Computed values

At the r2SCAN+rVV10 level, La2Pd2S5 in P42/m, no. 84 shows a ρ_calc of 5.43 g/cc, a signed distance to the hull of all other phases (positive above) of 19 meV/atom and an atomization energy per atom of 5.24 eV/atom.